DFT results

compound	symmetry	theory	result
TaCo2Al5	I4/mmm	r2SCAN meta-GGA	mass density 6.68 g cm⁻³; energy relative to competing phases 23 meV per atom; cohesive energy 4.85 eV atom⁻¹; electronic DOS g(E<sub>F</sub>) 0.14 per eV per atom
Bi<sub>3</sub>Zr<sub>4</sub>	I-43d	r2SCAN meta-GGA	atomic volume 24.6 Å3/atom